DFT results

CoSi2 (space group I4/mcm), at 1.5 GPa / optB88-vdW (remark: without LO-TO splitting) / top zone-centre optical mode 412 1/cm
ordered Hg0.25Zn0.75S (space group Cm) / MACE-MPA-0 (machine-learned potential) (remark: without LO-TO splitting) / top zone-centre optical mode 304 1/cm